Computed values

Crystal, Space group, Method, Volume [Å³ per atom]
cubic GdIn₃, #221, vdW-DF2, 29